Calculated properties

TaV$_{3}$O$_{10}$ (space group P$\bar{4}$m2)
functional: r2SCAN+D3(BJ)
energy of formation: -2.52 eV/atom

schreibersite (Fe$_{2}$NiP)
functional: PBEsol
energy of formation: -0.47 eV/atom

LaFeSn$_{3}$ (space group I4mm)
functional: vdW-DF2
remark: doubtful: it includes the strain energy of another functional's geometry
energy of formation: -0.09 eV/atom

CoCu$_{2}$ (space group Fm$\bar{3}$m)
functional: MACE-MPA-0 (machine-learned potential)
energy of formation: 0.68 eV/atom

LuFeO$_{3}$ orthoferrite
functional: r2SCAN
energy of formation: -2.73 eV/atom

AgGaSeS (space group Pc)
functional: LAK
remark: doubtful: it includes the strain energy of another functional's geometry
energy of formation: -0.66 eV/atom

tetragonal zircon BiVO4 (space group I41/amd)
functional: rev-vdW-DF2
remark: doubtful: it includes the strain energy of another functional's geometry
energy of formation: -2.12 eV/atom

LaPtAl (space group Pnma)
functional: r2SCAN
remark: doubtful: it includes the strain energy of another functional's geometry
energy of formation: -1.14 eV/atom